Calculated properties

In the lab, SnO (tetragonal, P4/nmm) shows a density of 6.446 g/cm³ (273 K). optB86b-vdW gives SnO (tin(II) oxide) [Pca2_1] a ρ of 5.82 g cm⁻³ and an E_hull (compound itself excluded from the hull) of 23 meV per atom.

r2SCAN+D4 predicts that GeAs (germanium monoarsenide) [C2] has a mean atomic volume of 23.1 Å3/atom.